Ga₂Ru₃W (P4/mmm) was studied in DFT-r2SCAN, where its bare intraband plasma frequency ħω_p equals 5.06 eV, its smallest eigenvalue of the unscreened plasma frequency tensor equals 2.96 eV, its position of the lowest plasmon resonance equals 19.36 eV, its solar absorptance αs (opaque) equals 45 %, its daylight transmittance of a 10 nm film equals 18 % and its spectral width of the indefinite-permittivity range equals 0.11 eV. Within DFT-r2SCAN, Zn₂Ag₃Cu₃ (Pm) is found to have a bare intraband plasma frequency ħω_p of 7.89 eV, a smallest eigenvalue of the unscreened plasma frequency tensor of 7.18 eV, a plasmonic quality factor −ε1/ε2 at 633 nm of 3.2, a solar absorptance αs (opaque) of 16 %, a daylight transmittance of a 10 nm film of 42 % and a spectral width of the indefinite-permittivity range of 0.00 eV. high-temperature Ir₂LaSi₂ was studied in DFT-r2SCAN, where its bare intraband plasma frequency ħω_p equals 3.95 eV, its smallest eigenvalue of the unscreened plasma frequency tensor equals 2.12 eV, its position of the lowest plasmon resonance equals 16.49 eV, its solar absorptance αs (opaque) equals 46 %, its daylight transmittance of a 10 nm film equals 30 % and its spectral width of the indefinite-permittivity range equals 0.00 eV. Pt₉Zr₂Y (P4/mmm) was studied in DFT-r2SCAN, where its bare intraband plasma frequency ħω_p equals 3.50 eV, its position of the lowest plasmon resonance equals 12.87 eV, its solar absorptance αs (opaque) equals 45 %, its daylight transmittance of a 10 nm film equals 12 %, its spectral width of the indefinite-permittivity range equals 0.00 eV and its mean ε2 over 800–2500 nm (interband only, no Drude term) equals 13.